DFT results

The initial uptake of tricarbonyl(trimethylenemethane)ruthenium after the inhibitor butanethiol (100 Pa; a full layer wherever it stays) on Cu₂O(100) model of Cu native oxide with 5.6 bridging OH nm⁻² compared with amorphous SiO₂ with 4.1 OH nm⁻² (precursor pressure of 10 Pa) was studied in transition-state theory on HSE06-D3(BJ)//r2SCAN+rVV10 (no better than guessing on published processes) (remark: r2SCAN+rVV10 missed its lab check on sticking probabilities; first steps on ideal surfaces, not a film's selectivity; one patch of a glass that a learned potential made; the limits are for a further step that takes 1 s or no time; the reference surface relaxed to a lower form; the slab has a lower form; this approach missed its lab check on selectivity; uptake on oxidised Cu may be too low), where its lower limit of log10(uptake rate on oxidized Cu / uptake rate on SiO₂) at 250 °C equals -55.9, its lower limit of log10(uptake rate on oxidized Cu / uptake rate on SiO₂) at 350 °C equals -46.8, its upper bound of the log10 uptake-rate ratio of oxidised Cu to SiO₂ at 250 °C equals -53.6 and its upper bound of the log10 uptake-rate ratio of oxidised Cu to SiO₂ at 350 °C equals -42.8.